First-principles data

At the r2SCAN+rVV10 level, one HF molecule in a-Si:H supercell of composition H12Si108 (hydrogen atomic fraction 10%) (limiting constriction of one cell, ring size 10 (all Si), centered 2.08 Å from the closest atom of the pristine network, d_min(H–Si) = 2.29 Å) (remark: not checked against measurements; a learned potential made the glass; for the intact gas, which may also react with the glass) shows a barrier to permeation (highest point of the easiest path through the glass, relative to the free gas) of 3.30 eV, a barrier to diffusion (highest point of the easiest path through the glass, relative to the lowest site) of 3.67 eV and a zero-point correction to the barrier to permeation of 0.05 eV.
At the rev-vdW-DF2 on r2SCAN+rVV10 geometries level, one Kr atom in B- and P-doped silica glass with B:P:Si = 3:2:14 (simulated as Si28B6P4O75) (at the diffusion bottleneck of one model cell, within a ring of 7 silicon, 1 boron and 8 oxygen atoms, centred 1.66 Å from the nearest atom of the undistorted glass, with a closest contact of 2.58 Å between Kr and B) (remark: not checked against measurements; the glass is a bond-switching model) shows a barrier to permeation (highest point of the easiest path through the glass, relative to the free gas) of 2.34 eV and a barrier to diffusion (highest point of the easiest path through the glass, relative to the lowest site) of 2.60 eV.